DFT results

PBEsol on HSE06 geometries gives the model's only N atom bonded to two Si, one Al and one H in the amorphous Si3N4 in a stack of Si3N4/Al0.25Ga0.75N stack with interfaces on the polar Al0.25Ga0.75N faces (remark: atoms' shifts narrowly missed their lab check; one small model of the interface; includes this model's interface dipole) an initial-state N 1s binding-energy shift (relative to the mean line inside the Al0.25Ga0.75N) of 0.67 eV.